Within PBEsol, amorphous CaSi (melt-quenched) (remark: a learned potential made the glass) is found to have a typical Ca–Ca nearest-neighbor distance of 3.46 Å, a typical distance from Ca to its nearest Si neighbor of 2.93 Å and a typical Si–Si nearest-neighbor distance of 2.38 Å.
Within PBEsol, randomly located calcium vacancy defects (V_Ca) in CaAl4 (I4/mmm, no. 139) (6.0 per 100 lattice sites, or 30% of the Ca sites) (remark: a cell changed shape, which a film might not allow) is found to have a typical Ca–Ca nearest-neighbor distance of 4.17 Å, a typical nearest-neighbor distance from Ca to Al of 3.22 Å and a typical Al–Al nearest-neighbor distance of 2.58 Å.